Calculated properties

Crystal, Space group, Case, Functional, Remark, Result
NbFeIrAl, "F4̄3m, #216", -, HISS, "doubtful: the run may have ended in a false, metastable or unconverged electronic or spin state", DOS near EF (about ±0.2 eV) 0.228 states/eV per atom; degree of spin polarisation around EF 88.29 %; maximum atom-resolved spin moment 1.741 μ_B
InGa5Al2N8, P-4m2, "O substituting for N (next to 1 Al and 3 Ga), 1 in 16", MACE-MPA-0 (machine-learned potential), -, ΔE_sub -2.22 eV